Computed values

## the aqueous cleavage of the Si-O bond of Si(OH)2F-OH by F⁻, 3 further explicit waters, etchant at 1 mol/L, an alternative to the lowest path found, associative path
r2SCAN-D4/SMD//B3LYP-D4 results
remark: this method missed its lab check
Gibbs free energy barrier at 25 °C (largest rise from the reactants or any preceding minimum): 68.0 kJ mol⁻¹

## SiO2(101) (α-cristobalite, 4.9 single silanols/nm²), gain peak (mostly the O-H stretch of hydrogen-bonded OH bonded to Si; the lower in wavenumber of 2 such) in the infrared difference spectrum (after less before, reacting groups only, field normal to the surface, 20 cm-1 line width) of the step O-SiH3* + H2O → O-SiH2(OH)* + H2 (earlier: SiH3(NiPr2) binds at O-H and loses NiPr2 as HNiPr2), 1.6 nm² per periodic cell
r2SCAN+rVV10 results
remark: not checked against measurements; the product may have lower forms
height-matched single-line IR intensity gained per simulation cell: 120 km/mol

## (111) face of TiN with a complete NH adlayer in the bulk-continuation nitrogen sites, reaction N-H* + RuO4 → N* and (RuO4·H)*, 0.93 nm² periodic slab, gas held at 10 Pa
transition-state theory on r2SCAN+rVV10 results
remark: this method missed its lab check on sticking probabilities; a structure isn't fully relaxed; includes a rearrangement of the surface
log10(ν / s⁻¹) of the reaction out of the adsorbed state at 250 °C: 13.1
log10 of the first-order rate constant for reaction of the adsorbed species, in s⁻¹, at 250 °C: 9.8

## bare monoclinic HfO2(-111), one impact of a neutral 35 eV Ar atom, incident along the normal, on a line that passes 0.80 Å from O 1.2 Å below the top and 1.59 Å from Hf 1.2 Å below the top, slab at 0 K, depths below the host's highest atom, negative above it
r2SCAN molecular dynamics results
remark: one trajectory, not a mean
projectile KE after 40.1 fs: 6.55 eV
projectile KE after 79.4 fs: 2.72 eV
projectile KE after 119.8 fs: 2.26 eV
projectile KE after 175.9 fs: 2.54 eV
projectile KE after 211.9 fs: 2.57 eV

## NH3-assisted hydrolysis of the Ge–Ge bond in the germanium cluster model GeH2(GeH3)-GeH3 in aqueous solution, 3 additional explicit water molecules, 1 M etchant, direct pathway without adduct formation
r2SCAN-D4/SMD//B3LYP-D4 results
remark: this method missed its lab check
Gibbs free energy of the reactant complex relative to the separated reactants at 25 °C: 28.8 kJ mol⁻¹
G(intermediate) − G(separated reactants) at 25 °C (bond broken, new group on the center): 110.1 kJ mol⁻¹
Gibbs free energy of the second transition state (H transfer) relative to the separated reactants at 25 °C: 121.0 kJ mol⁻¹
product-complex free energy at 25 °C, referenced to the free reactants: 42.7 kJ mol⁻¹

## the gas-phase dissociation WF5(NHMe) → WF5 + NHMe
ωB97M-V//ωB97X-D3(BJ) results
remark: not checked against measurements
D_0: 3.13 eV

## six-coordinate site of α-AlF3(01-12), ligand transfer F* + SiCl4 → Cl* + SiFCl3, which hands Cl to a top Al atom (originally bonded to 6 F; already with 2 Cl in place of as many F), 1.92 nm² slab cell
r2SCAN+rVV10 results
remark: the saddle covers only part of the step
ΔZPE of activation from the adsorbed state: -0.02 eV
zero-point contribution to the energy of the transition state above the separated reactants: -0.02 eV

## OH-terminated α-Al2O3(0001) (hydroxylated, 15.3 bridging groups per nm²), etch step *Al + *OH + HF(g) → *Al-F + H2O(g) (HF turning OH into H2O), 1.37 nm² slab cell
r2SCAN+rVV10 results
bond length of the newly formed Al–F bond in the product state: 1.79 Å